{"formula": "alpha-aluminum oxide", "sg": "R-3c, no. 167", "case": "Zr–Zr complex (Zr_Al–Zr_Al), charge -1, spin 1/2, about Ci symmetry, nucleus: Al with 6 O at 1.85 to 2.00 Å, 3.55 Å from the atom with the most spin, mean of 2 alike", "xc": "DD-PBE0 on HSE06 geometries", "remark": "the isotropic part lacks core polarization", "isotropic ²⁷Al HFCC [MHz]": 6.84, "²⁷Al anisotropic hyperfine constant b (A∥ = a + 2b) [MHz]": 0.53}
{"formula": "wurtzite aluminum nitride", "sg": "P6₃mc, no. 186", "case": "Be–vacancy complex (Be_Al–Va_N), charge -1, spin 1/2, about Cs symmetry, nucleus: Al with 4 N at 1.86 to 1.91 Å, 5.86 Å from the atom with the most spin, mean of 2 alike", "xc": "r2SCAN on HSE06 geometries", "remark": "the isotropic part lacks core polarization", "isotropic ²⁷Al HFCC [MHz]": 17.5, "²⁷Al anisotropic hyperfine constant b (A∥ = a + 2b) [MHz]": 1.51}